DFT results

## monoclinic Al2NP in Cm, No. 8, -2% axial strain in the [100] direction
TM results
V/N: 14 Å^3/atom

## BaHCl2 in P2/m
DFT-PBEsol results
heat of formation: -2.0 eV atom⁻¹

## Li2O in Pnma, +0.5% uniaxial strain along [010]
AM05 results
theoretical band gap: 5.7 eV
experiment: unstrained Li2O (Fm-3m): band gap 8.0 eV (single crystal)

## orthorhombic LaNi2Ti in Amm2, No. 38, in the LaScNi2 lattice
DFT-PBEsol results
mean magnitude of the group velocity on the Fermi surface: 2.371 10⁵ m/s
intraband plasma frequency ωp (isotropic average): 3.486 eV
product of resistivity and electron mean free path, averaged over directions: 12.21 10⁻¹⁶ Ω m²

## CuAu2In4 in R-3m
DFT (r2SCAN) results
wavenumber of the lowest-lying optical phonon at the Brillouin zone centre (negative if imaginary): 49.05 cm⁻¹

## orthorhombic AlAu4 in Cmmm, No. 65
r2SCAN+D4+SOC results
D(E) averaged from about 0.2 eV below to about 0.2 eV above EF: 0.283 states/eV per atom

## tetragonal GeHfO4 in P-42_1m, No. 113
PET-OMAD-S (machine-learned potential) results
wavenumber of the lowest-lying optical phonon at the Brillouin zone centre (negative if imaginary): 88.80 cm⁻¹
isotropic average of the lattice thermal conductivity tensor at 300 K: 8.317 W/m-K
κL perpendicular to c at 300 K: 7.854 W/m-K
κL along the c axis at 300 K: 9.244 W/m-K
directionally averaged lattice thermal conductivity at 300 K without isotope scattering: 8.393 W/m-K

## CsAuCaTe2 in Cmme
DFT-PBEsol results
V/N: 38 Å^3/atom

## cubic KNaO6Ta2 in Fm-3m, No. 225
DFT (r2SCAN) results
theoretical band gap: 2.7 eV

## orthorhombic OsV5 in Cmmm, No. 65
MACE-MPA-0 (machine-learned potential) results
remark: without LO-TO splitting
highest phonon wavenumber at q = 0 (without LO–TO splitting): 306 cm⁻¹

## trigonal Hf2N4NbTi in P3m1, No. 156
DFT (r2SCAN) results
theoretical band gap: 0.0 eV

## trigonal AsGaInP in P3m1, No. 156, +0.8% isotropic strain within the (10-10) plane
DFT (r2SCAN) results
V/N: 25 Å^3/atom